With harmonic transition-state theory on RPBE//rev-vdW-DF2, we obtain for the reaction Ru(chd)(CO)3* → Ru(cyclo[CH2CHCHCHCHCH])(CO)3* + H* on Ru(0001) precovered with 7.5 H per nm² (1.59 nm² cell, chd: 1,3-cyclohexadiene) (remark: may be too fast, as any rise to the separated fragments isn't counted) a log10 of the forward rate coefficient in s⁻¹ at 200 °C of 5.9, a log10 of the forward rate coefficient in s⁻¹ at 300 °C of 7.4, a log10 of the forward rate coefficient in s⁻¹ at 400 °C of 8.5 and a log10 of the unblocked reaction probability per gas-surface encounter at 300 °C (no blocking by the layer) of -5.6.